Simulation summary

r²SCAN run on Nb₅Se₃Sb [I4/m], random substitutional alloy finished: volume = 20 Å³/atom
r2SCAN+rVV10 run on CsP₇(110) [Pbcm], P termination above 3 P (out of 7 P), a half layer of P, 2 P, 2 P, a half layer of P, 4 P (out of 7 P) and 2 Cs finished: surface energy = 0.3 J/m2
r²SCAN run on delafossite YCuO₂(011̄5) [R3̄m], a half layer of Cu termination above YO₂, from the bulk band edges finished: electron affinity = 1.6 eV
r2SCAN+rVV10 run on Bi0.208Sb1.792S3 [Pnma], random alloy finished: mixing energy = 0.5 meV/atom, interaction parameter = 0.014 eV per shared site, density = 4.80 g/cm³, volume above Vegard's law = 0.0 %
r2SCAN with HSE06 band edges run on ordered Ba₀.₅Sr₀.₅CuSeF [P4mm], nitrogen dopant on a selenium site (N_Se), site 1a at 0 0 0.5 finished: unpaired electrons (charge +1) = 0.00, unpaired electrons (charge 0) = 1, unpaired electrons (charge -1) = 0.00
r2SCAN+rVV10 run on C₁₄H₁₆CuN₆S₂(110) [Cmc2₁], H termination above H (out of H₂S), C, 2 H, N, HS (out of H₂S) and 2 C finished: outer atoms move out from slab middle (H) = -0.01 Å
r²SCAN run on cubic gallium nitride(110), GaN termination above GaN finished: outer atoms move out from slab middle (Ga) = -0.20 Å, outer atoms move out from slab middle (N) = 0.02 Å
HSE06 run on 4H-silicon carbide, gallium–silicon complex (Ga_Si–Si_C) (remark: Ga_Si–Si_C can rearrange into a lower defect) finished: net spin moment (charge 0) = 1 μB, net spin moment (charge -1) = 0 μB
r2SCAN+rVV10 run on Ba₃Al₂As₄(001) [Pnma], As termination above 2 Al, from the bulk band edges finished: electron affinity = 3.5 eV
PBE0 run on HfZrO4 [Pc], La on Hf's site next to Sr on Hf's site, an ordered alloy (remark: the host may rearrange around La_Hf–Sr_Hf(-1)) finished: transition level above valence band (0/-1) = 1.36 eV, transition level above valence band (-1/-3) = 1.77 eV
r²SCAN run on Y(SeO₃)F(001) [P2₁/m], YF termination above 2 O finished: surface energy = 0.8 J/m2
r2SCAN with HSE06 band edges run on SrLa₂S₂F₄ [I4/mmm], sulfur monovacancy (V_S), in the growth that favours it most (remark: further charges may be stable) finished: formation energy with Fermi level in mid gap = -0.89 eV